First-principles data

compound & symmetry & theory & result \\
\hline
La$_{2}$PbH$_{2}$ & I4/mmm, #139 & r2SCAN & cell volume per atom 20.9 Å³/atom \\
Ba4SbAsO & I4mm & HSE06 & calculated minimum direct energy gap 1.20 eV \\
SrAgP & P6$_{3}$/mmc, #194 & r²SCAN+rVV10 & mass density 5.46 g/cc; ΔE vs. competing phases -53 meV atom⁻¹; cohesive energy 3.78 eV atom⁻¹ \\
tetragonal CaWO$_{4}$(112) surface & - & r2SCAN & surface formation energy 0.67 J/m^2 \\